DFT results

| compound | symmetry | system | theory | remark | result |
|---|---|---|---|---|---|
| Ga2AlPAs2 | P3m1 | neutral As vacancy (site 3 of 4), 48-atom cell | DFT (LDA) | doubtful: the moment doesn't fit the electron count, so bands are partly filled on this k-mesh | net spin moment of the cell 0.556 μB; largest spin moment on one atom 0.033 μB |
| BaAl4O7 | C2/c | Zn substituting for Al (site 2 of 2), 1 in 8 | EV93 | - | net spin moment of the cell 0.998 μB; largest spin moment on one atom 0.188 μB |
| ZrSSe | P6₃mc | substitutional Cl impurity at the S site, 1/8 substitution | rVV10 | doubtful: the moment doesn't fit the electron count, so bands are partly filled on this k-mesh | net spin moment of the cell 0.739 μB; largest spin moment on one atom 0.116 μB |
| La2Y3LuO9 | P3m1 | neutral Y vacancy (site 2 of 3), 45-atom cell | DFT-PBEsol | - | net spin moment of the cell 3 μB; largest spin moment on one atom 0.274 μB |
| palmierite-type Ba₃Nb₂O₈ | - | substitutional Au impurity at the Nb site, 1/4 substitution | BEEF-vdW | - | net spin moment of the cell 2 μB; largest spin moment on one atom 0.566 μB |
| CuBSSe | Cc | substitutional Br impurity at the S site, 1/10 substitution | r2SCAN+rVV10 | - | net spin moment of the cell 1 μB; largest spin moment on one atom 0.228 μB |
| strontium nickel zinc fluoride (SrNi₂ZnF₈) | Cmmm | substitutional H impurity at the F site (next to 2 Ni and 1 Zn), 1/32 substitution | DFT-HSE06 | - | net spin moment of the cell 16 μB; largest spin moment on one atom 1.805 μB |
| lithium lanthanum ruthenium oxide (LiLa₂RuO₆) | C2/m | substitutional Mn impurity at the Ru site, 1/4 substitution | DFT-r2SCAN | not the ground state | net spin moment of the cell 11 μB; largest spin moment on one atom 2.592 μB |
| AgAlTe2 | I-42d | Co substituting for Al, 1 in 8 | DFT-HSE06 | - | net spin moment of the cell 2 μB; largest spin moment on one atom 2.367 μB |
| GaAl5As5Sb | Pm | neutral As vacancy (site 4 of 5), 48-atom cell | DFT-PBEsol | - | net spin moment of the cell 0.998 μB; largest spin moment on one atom 0.074 μB |
| Ti₂CrIr₂CoGa₂ | P4̄m2 | substitutional Cu impurity at the Cr site, 1/4 substitution | DFT-r2SCAN | doubtful | net spin moment of the cell 14.07 μB |
| Al₅P₂Sb₃ | I4̄m2 | neutral Al monovacancy (site 2 of 3), simulation box of 50 atoms | mBJ | - | net spin moment of the cell 1 μB; largest spin moment on one atom 0.077 μB |